Calculated properties

With B3LYP-D4/C-PCM, we obtain for the first transition state in the aqueous cleavage of the Si-H bond of Si(OH)3-H by water (helped by H3PO4) (3 further explicit waters, etchant at 1 mol/L, associative path; at this point: Si-O forms) a Si-H bond distance (bond to the leaving group) of 1.461 angstrom, a modulus of the imaginary frequency ω<sub>i</sub> of 104 cm^-1, a forming Si–O bond distance of 2.293 angstrom and an angle between the forming bond and the leaving-group bond of 76 degrees.
Calculations on CCCC(CF<sub>3</sub>)O adsorbed on the Al/Cu-terminated (101) surface of θ-CuAl<sub>2</sub> with rev-vdW-DF2 (remark: the surface itself rearranges) yield a q<sub>ads</sub> (Bader) of -2.22 e, an adsorption-induced work function change at a coverage of one adsorbate per 1.41 nm² of 0.27 eV and a highest harmonic vibrational frequency of the adsorbate of 1816 cm^-1.